Computed values

ωB97M-V//ωB97X-D3(BJ) run on the gas-phase dissociative electron attachment e⁻ + HfCp(OH) → Hf(OH) + Cp⁻ (remark: not checked against measurements; spin-contaminated) finished: thermochemical reaction threshold ΔE(0 K) = 2.53 eV
HSE06 ΔSCF on r²SCAN+rVV10 geometries run on amorphous Si3N4 with 4.3 NH2 and 4.3 NH per nm², surface Si atom (bonded to 3 N, and to O of the adsorbate; 2.4 Å below the adsorbate-free surface's top heavy atom) beside reacted CO2 (turned into CH2NO2 (with NH2 from the slab, on Si)), coverage 0.86 per nm² (remark: its lab check passed, but had no case like this; one small patch, and a learned potential made the glass; the surface is metastable, as it has a lower form; other products may be lower) finished: silicon 2p3/2 ionisation energy referred to the adsorbate-free surface's vacuum level after calibration against a single measured line = 105.63 eV, ΔBE(Si 2p3/2) vs. the substrate peak = 0.36 eV
DFT-LDA run on polar orthorhombic (Pca21) Hf0.5Zr0.5O2 with W on 12.5% of the cation sites and compensating vacancies on 6.25% of the cation sites, stress-free, one quasi-random Zr14Hf12W4O64 cell, uniform polarization reversal with oxygen crossing the cation planes, through Pbcm (remark: not checked against measurements; the polar phase is strongly distorted) finished: polarization reversal barrier = 154.1 meV per formula unit, relative energy of the reversed state (initial state = 0, dopants not redistributed) = -11.7 meV per formula unit, half of the polarisation reversal 2P_s along the c-axis = 78.9 μC cm⁻²
r²SCAN with HSE06 band edges run on α-aluminum trifluoride, nickel-on-aluminum substitution (remark: a further charge may be stable; this method missed its lab check) finished: highest stable charge state = 1 e, minimum stable charge q_min = -1 e
r2SCAN meta-GGA run on polar orthorhombic (Pca21) ZrO2 with Y on 6.25% of the cation sites and compensating vacancies on 1.56% of the O sites, (111) film at +1% biaxial strain, one quasi-random Zr30Y2O63 cell, single domain, axis 1 the long one and 3 along the polarization as counted from fluorite (remark: not checked against measurements) finished: d33,f along the film normal = -0.68 pm/V
r²SCAN-D4//ωB97X-D3(BJ) run on gaseous CuH(dmap), name: (1-dimethylamino-2-propoxo)hydridocopper (remark: not checked against measurements; the double hybrid and the other functionals disagree) finished: electron affinity at the fixed neutral geometry = 1.12 eV, E(neutral) − E(anion) at the anion's equilibrium geometry = 2.11 eV
DD-PBE0 on HSE06 geometries run on monoclinic hafnium dioxide, cobalt interstitial defect, charge +3, spin 1, about Ci symmetry, nucleus: Hf with 7 O at 2.02 to 2.22 Å and 1 Co at 2.59 Å, 2.59 Å from the atom with the most spin, mean of 2 alike finished: Voronoi atomic spin population ρ = -0.001 electrons
r²SCAN+rVV10//rev-vdW-DF2 run on I atom transfer from adsorbed SiCl3I to the Si-terminated (112) surface of tetragonal WSi2, leaving SiCl3* (remark: the same calculation in rev-vdW-DF2 missed its lab check) finished: activation energy (E_a) relative to the adsorbed reactant state = 0.43 eV, apparent activation barrier, referenced to the gas-phase reactant = -0.11 eV
r²SCAN with HSE06 band edges run on ordered In0.125Al0.875N (#8), ruthenium-on-aluminum substitution, chemically ordered alloy, 4b position with a first shell of 4 N at a mean radius of 1.90 Å, each μ fixed at its elemental-phase value (remark: not checked against measurements) finished: formation energy (E_F = E_g/2) = 6.16 eV, ground-state defect charge for E_F − E_V = E_g/2 = 1 e
transition-state theory on r²SCAN+rVV10 run on bare Cu(111), pyrrole adsorbed, 0.88 nm² cell finished: activation energy for molecular desorption from the Arrhenius equation at 250 °C = 0.80 eV, log10 of the prefactor of molecular desorption in s⁻¹ at 250 °C = 15.9, log10(k_des/s⁻¹) for molecular desorption at 150 °C = 6.4, log10(k_des/s⁻¹) for molecular desorption at 250 °C = 8.3, log10(k_des/s⁻¹) for molecular desorption at 350 °C = 9.5, log10(k_des/s⁻¹) for molecular desorption at 450 °C = 10.3
r2SCAN meta-GGA run on Ga dangling bond back-bonded to three N atoms near the interface of Si3N4 on the polar faces of Al0.25Ga0.75N, 0.6 Å into the Al0.25Ga0.75N from interface 1, the metal face, (0001), of Al0.25Ga0.75N against Si3N4, total charge 0, reaction: Ga• + H2 → Ga-H + H (remark: one path at one site in one model; the released atom ends up bonded, not free; an end point may not be fully relaxed; more than one step, with one saddle converged; the path dips below its start; not checked against measurements) finished: barrier for the forward reaction = 0.29 eV
PBEsol ΔSCF on r²SCAN+rVV10 geometries run on clean Ru(0001), O atom (in C5H7CuO2; bonded to C, and to Ru of the surface) of the adsorbed product of the step Cu(acac)2 → Cu(acac)* + acac*, surface coverage 0.99 nm⁻² (remark: not checked against measurements; the product may have lower forms) finished: O 1s binding energy shift relative to O bonded to 2 H in gas-phase H2O, with the work function of the adsorbate-free surface added = -3.85 eV
harmonic transition-state theory on r²SCAN+rVV10//rev-vdW-DF2 run on formation of Mo(NH2)Br* and H* from Mo(NH3)Br* on the Mo/N-terminated β-Mo2N(001) slab (remark: the same calculation in rev-vdW-DF2 missed its lab check on barriers) finished: log10 k_fwd (s⁻¹) at 200 °C = 4.4, log10 k_fwd (s⁻¹) at 300 °C = 5.7, log10 k_fwd (s⁻¹) at 400 °C = 6.5
PBE0-D3(BJ) run on gas-phase reaction AlF3(PH3) → AlF3 + PH3 (remark: this method missed its lab check) finished: bond dissociation enthalpy (BDE) at 298 K = 88.3 kJ mol⁻¹, entropy of reaction, ΔS_rxn (T = 298 K, P = 1 bar) = 131 J/(mol K)
r²SCAN+rVV10 run on one Ir atom on free-standing monolayer h-BN with a 21.8° tilt boundary of pentagons and heptagons, with N-N bonds (remark: this method missed its lab check; the highest hop lies on one face, not in the crossing) finished: energy at the top of the pass-through barrier, relative to the atom far from the sheet = -0.16 eV, transition-state energy for passing through the sheet, relative to bulk Ir = 7.43 eV, transition-state energy of through-layer migration, adatom on the pristine layer as reference = 0.91 eV
r²SCAN+rVV10 run on amorphous SiO2 with 4.1 OH per nm², etch step (*O)SiF3 + CF2(g) → SiF3-CF2-*O (CF2 inserting into the Si-O back bond; once the site has reacted with 2 HF), at a site where one Si atom starts bonded to F at 1.56, F at 1.57, F at 1.57, O at 1.60 Å, 1.45 nm² cell (remark: one patch of a glass that a learned potential made; one site of one small amorphous model; the surface is metastable, as it has a lower form) finished: zero-point energy correction to the activation barrier, relative to the adsorbed state = 0.03 eV, zero-point vibrational energy correction to the TS energy, with separated reactants as the zero of energy = 0.06 eV, zero-point energy change upon adsorption prior to reaction = 0.04 eV, ΔZPE of reaction (separated reactants → product) = 0.10 eV
PBE0-D3(BJ)//ωB97X-D3(BJ) run on gas-phase dissociative ionization e⁻ + WCl5(SMe) → WCl4(SMe)⁺ + Cl + 2 e⁻ (remark: not checked against measurements) finished: thermochemical reaction threshold ΔE(0 K) = 10.07 eV
transition-state theory on ωB97M-V//r²SCAN+rVV10 run on amorphous Al2O3 surface bearing 7.2 OH groups per nm², reaction [C2H3O2]* + MoCp2H2 → H* + [C2H3O2]MoH(C5H5)2* (MoCp2H2 = bis(cyclopentadienyl)dihydridomolybdenum) at a full inhibitor layer of acetic acid (bound by AcOH + OH* → C2H3O2* + H2O; 5.4 per nm²), at a gas pressure of 10 Pa, in a 1.11 nm² simulation cell (remark: not checked against measurements; a higher saddle may lie on the way; an unconfirmed saddle; one patch of a glass that a learned potential made; other bonds change too; the reference layer relaxed to a lower form; the slab has a lower form; with estimated vibrations) finished: E_a(from adsorbed state, 250 °C) in the Arrhenius rate law = 3.26 eV, decadic logarithm of the rate coefficient in s⁻¹ for reaction out of the adsorbed state at 250 °C = -19.2, log10(k_−1/s⁻¹) for the reverse step at 250 °C = -1.2, log10 of the one-way (forward) rate per site in s⁻¹ at 250 °C, with no reverse reaction = -26.0
ωB97X-D3(BJ) run on gaseous Ge(GeH3)Cl3⁺, doublet, cation of: trichloro(germyl)germane finished: zero-point energy correction = 0.751 eV, lowest harmonic vibrational frequency = 51 cm^-1, highest normal-mode frequency (harmonic) = 2274 cm^-1
optB88-vdW//r²SCAN+rVV10 run on pristine (100) surface of TiN, reaction [CH3O]* + HfCl4 → Cl* + [CH3O]HfCl3 at a full inhibitor layer of trimethoxy(propyl)silane (bound by Si(nPr)(OMe)3 → SiC5H13O2* + CH3O*; 1.7 per nm²), in-plane cell area 1.78 nm² (remark: not checked against measurements; in the adsorbed product the ligand only bridges to the surface) finished: energy of the adsorbed products relative to the separated reactants = -1.72 eV
ωB97X-D3(BJ) run on gaseous CuCl(py)⁻, doublet, anion of: chloro(pyridine)copper finished: zero-point energy correction = 2.400 eV
transition-state theory on RPBE//r²SCAN+rVV10 run on H-passivated Si(001)-2×1, except at the reaction site, with a single Ge atom in the closest non-bonded top-layer site of the same type, reaction Si2H6(g) → SiH3* + SiH3* (dissociative adsorption) at the two atoms of one dimer (bare Si and bare Si), in-plane supercell area 2.36 nm² (remark: r2SCAN+rVV10 missed its lab check on barriers) finished: log10(rate/s⁻¹) per free site from the gas at 1 Torr, 400 °C = -5.3, log10(rate/s⁻¹) per free site from the gas at 1 Torr, 600 °C = -3.7, log10(rate/s⁻¹) per free site from the gas at 1 Torr, 800 °C = -2.6, log10(rate/s⁻¹) per free site from the gas at 1 Torr, 1000 °C = -1.8
transition-state theory on CCSD(T)//PBE0-D3(BJ) run on gas-phase reaction InCl2(NHtBu) → InCl2(NH2) + Me2C=CH2 (remark: not checked against measurements) finished: base-10 logarithm of the high-pressure limiting rate constant (in s⁻¹) at 200 °C = -16.4, base-10 logarithm of the high-pressure limiting rate constant (in s⁻¹) at 300 °C = -11.2, base-10 logarithm of the high-pressure limiting rate constant (in s⁻¹) at 400 °C = -7.5
ωB97X-D3(BJ) run on the gas-phase insertion WOF4 + SiH2 → WO(SiH2F)F3 finished: tungsten–fluorine distance across the broken bond in the product = 3.49 Å, MBO of the broken W–F bond in the product = 0.02, product W-Si bond length (bond formed by the reaction) = 2.57 Å, Mayer bond index for the W-Si bond formed in the product = 0.91, product Si-F bond length (bond formed by the reaction) = 1.60 Å, Mayer bond index for the Si-F bond formed in the product = 1.09
r2SCAN meta-GGA run on the Σ3 (441)/(225)[1-10] asymmetric tilt grain boundary in diamond-cubic Si finished: distance from the center of the largest interstitial hole to the nearest nucleus = 2.61 Å
r2SCAN meta-GGA run on the Σ51 (117)[1-10] symmetric tilt grain boundary in diamond-cubic C (remark: a lower structure may exist) finished: d_min(C-C) = 1.48 Å
r2SCAN meta-GGA run on O_i in a-InGaZnO4 (quench rate 3 K/ps), where the defect of charge 0 is a peroxide species, each O coordinated to Ga and In, the first at 1.92 and 2.22 Å, the second at 1.94 and 2.14 Å, respectively (remark: a learned potential made the glass; not checked against measurements, and a related check on crystals missed; a single hole may be bound too weakly; one site in one model) finished: defect correlation energy U_eff = -0.29 eV
CCSD(T) with measured sublimation enthalpies and rev-vdW-DF2's formation energy of the solid run on reaction Ti(N(CH3)2)4(g) + 2 SiH4(g) → TiSi2(s) + 4 CH3NCH2(g) + 6 H2(g) finished: ΔH_r at 298 K = 3.70 eV
PBE0-D3(BJ)/SMD//B3LYP-D4 with no outer waters run on the aqueous conversion of [Mn(OH)4(H2O)2]⁻ (octahedral, quintet) to [Mn(OH)4]⁻ (square planar, quintet), balanced by liquid water (remark: not checked against measurements; a structure keeps a stray imaginary mode) finished: standard Gibbs free energy change at 25 °C = -11.7 kJ mol⁻¹
r²SCAN+rVV10 run on Ga-substituted wurtzite Al0.67Sc0.33N (8.33% cation-site substitution), (0001)-oriented film at +2% biaxial strain, single Al28Sc16Ga4N48 special quasirandom structure finished: average AIM (Bader) charge of Al = 2.49 e, average AIM (Bader) charge of Sc = 1.89 e, average AIM (Bader) charge of Ga = 1.63 e, average AIM (Bader) charge of N = -2.22 e
r²SCAN on HSE06 geometries run on aluminium nitride (AlN), nitrogen-on-aluminum antisite defect, charge -1, spin 1/2, about Cs symmetry, nucleus: N with 2 N at 1.45 Å, part of the defect and with the most spin (remark: in a test radical the isotropic part was over 25% off the all-electron value) finished: ¹⁴N Fermi contact hyperfine constant = 74.0 MHz, ¹⁴N anisotropic hyperfine constant b (A∥ = a + 2b) = 37.5 MHz
rev-vdW-DF2//r²SCAN+rVV10 run on hydrogen-passivated (2×1) reconstruction of the silicon (001) surface, outside the reaction site, reaction SiH2Cl2(g) → SiH2Cl* + Cl* (dissociative adsorption; SiH2Cl goes to the As atom and Cl to the Si atom) at the two atoms of one dimer (bare Si and bare As), in-plane supercell area 2.36 nm² (remark: r2SCAN+rVV10 missed its lab check on barriers; a barrierless path may exist; a lower path may exist) finished: forward reaction barrier from the adsorbed state = 0.63 eV, transition-state energy relative to the separated reactants = 0.32 eV, backward reaction barrier = 0.69 eV, overall energy barrier (largest rise from any state to a later one) = 0.63 eV